Formula & Symmetry & Method & ΔH_mix relative to CoPSe (P213) and CoPS (P213) [meV per atom] \\
\hline
Co2P2SeS & P21 & r²SCAN+rVV10 & 14.81 \\